Computed values

GaTi₄Se₈I (R3m) / r2SCAN+rVV10 / modulus of rigidity (G) 9 GPa / E 24 GPa
Ti4N3 (I4132) / DFT (r2SCAN) / incompressibility 228 GPa
Pr₄O₅ (I4/m) / DFT (r2SCAN) / cell volume per atom 18 Å3/atom
Cu₅Be₂B₅Te₁₂ (I4̄), H interstitial / r2SCAN+rVV10, against HSE06's band edges / donor level below the CBM 1.69 eV / acceptor charge transition level referenced to the VBM 0.09 eV / deepest defect level measured from the nearest band edge 0.09 eV / formation energy of H_i⁺ at the VBM 1.72 eV